Formula; System; Functional; Remark; Harmonic vibrational wavenumber ν̃ [cm-1]; Harmonic vibrational frequency upon H-to-D isotopic substitution [cm-1]
α-cristobalite SiO2(101) with 4.9 single silanols per nm²; "band of the Si-O stretch of O bonded to Hf and Si (mixed with the Hf-O stretch of O bonded to Hf and Si; one mode per cell) at the reacting site after the step O-Hf(C5H5)(NMe2)2* → O-HfH(C5H5)(NMe2)* + MeN=CH2 (earlier: HfCp(NMe2)3 binds at O-H and loses NMe2 as HNMe2), 1.6 nm² cell"; r2SCAN+rVV10; "such values missed their lab check in r2SCAN+rVV10; the product may have lower forms"; 1050; 1046